At the r2SCAN level, ordered Ca₀.₅Sr₀.₅TiO₃ [Amm2] (-2% biaxial strain in the (001) plane) (remark: doubtful) shows an energy relative to the unstrained cell of 11.43 meV/atom. According to r2SCAN, Ba₂TiSnO₆ [P4/mmm] has a lattice constant a of 4.074 Å, a lattice constant c of 8.114 Å, a density of 6.624 g/cm³, a mean distance to the nearest neighbour of 2.172 Å, a shortest distance from Ti to its first shell of neighbours of 1.956 Å and a longest distance from Ti to its first shell of neighbours of 2.037 Å.